Calculated properties

r2SCAN run on Ga₃AsP₂ (P6₃mc, #186) finished: E_f = -0.49 eV atom⁻¹
r2SCAN run on AuPd₈Ge₂ (C2/m, #12) finished: bulk elastic modulus = 155 GPa